Simulation summary

free-standing (101) slab of polar orthorhombic (Pca21) Hf0.5Zr0.5O2 with 8 cation layers, polar axis c, Hf and Zr in alternate planes, at +3% biaxial strain, with 1 × (OH⁻ added on the positive face and H⁺ added on the negative face) per 39 Å² cell by r²SCAN on r²SCAN+rVV10 geometries (remark: not checked against measurements; includes the effect of the field from its faces' net charge) → excess energy per surface area (mean of both faces, relative to the equally strained crystal and free H2O at 0 K) 1.238 J/m², energy relative to the bulk monoclinic (P21/c) phase without strain and free H2O at 0 K 483.6 meV per cation, adsorption energy ΔE_ads of H2O on the bare slab, normalized per pair of surface charges added (negative if stabilizing) -2.513 eV
freestanding HfO2 membrane with (001) faces and 6 cation layers, derived from the tetragonal P42/nmc polymorph, 2 adsorbed H2O per face per 25 Å² surface unit cell, indices based on a 3.6 × 3.6 × 5.2 Å unit cell by r²SCAN on r²SCAN+rVV10 geometries (remark: not checked against measurements; the film left that phase as it relaxed, and what it became depends on the search) → surface excess energy per unit area relative to the parent crystal and gaseous H2O at 0 K, averaged over both sides -0.466 J m⁻², excess energy over the bulk monoclinic (P21/c) polymorph and free H2O molecules at 0 K 24.1 meV per cation
free-standing (100) slab of polar orthorhombic (Pca21) ZrO2 with 6 cation layers, polar direction c, at the film's own equilibrium in-plane lattice, areas of the bulk-truncated cell, no surface passivation by r²SCAN on r²SCAN+rVV10 geometries (remark: not checked against measurements; the film left that phase as it relaxed, and what it became depends on the search) → surface excess energy per unit area relative to the parent crystal, averaged over both sides 1.112 J m⁻², E − E(bulk monoclinic P21/c) 347.8 meV per cation, abs(E_vac(top face) − E_vac(bottom face)) 0.00 eV